Q: What does transition-state theory on rev-vdW-DF2//r2SCAN+rVV10 give for 3-hexyne adsorbed on clean W(110) (supercell area of 1.13 nm²) (remark: this method missed its lab check on desorption)?
A: The Arrhenius activation energy of molecular desorption (250 °C) is 4.47 eV, the log10 of the rate constant of molecular desorption in s⁻¹ (150 °C) is -34.2, the log10 of the rate constant of molecular desorption in s⁻¹ (250 °C) is -24.0, the log10 of the rate constant of molecular desorption in s⁻¹ (350 °C) is -17.1 and the log10 of the rate constant of molecular desorption in s⁻¹ (450 °C) is -12.1.

Task: estimate the ωB97M-V/SMD//B3LYP-D4 result for the aqueous cleavage of the B-O bond of B(OH)2-OSi(OH)3 (a cluster model of borosilicate glass) by acid hydrolysis with H3O⁺ (3 further explicit waters, etchant at 1 mol/L, associative path) (remark: this method missed its lab check; probably too high, as the hydronium must stay beside the bond).
Answer: electronic energy of the product complex relative to the separated reactants -39.1 kJ/mol

Task: estimate the PBEsol ΔSCF on r2SCAN+rVV10 geometries result for a surface Ru atom (bonded to 3 H and 9 Ru, and to S of the adsorbate; 0.1 Å above the adsorbate-free surface's top heavy atom; one of 3 alike) beside adsorbed atomic S on H-covered Ru(0001) (θ = 1 ML, fcc sites) (θ = 0.99 nm⁻²).
Answer: core-level Ru 3d5/2 binding energy (from the Fermi level, calibrated to one measured line) 279.90 eV and core-level Ru 3d5/2 binding-energy shift (relative to the substrate's own line) -0.09 eV

Task: estimate the B2GP-PLYP-D3(BJ)//ωB97X-D3(BJ) result for ion-pair production in the gas phase (e + SeHBr → SeBr⁺ + H⁻ + e) (remark: not checked against measurements).
Answer: thermochemical threshold energy at 0 K 11.42 eV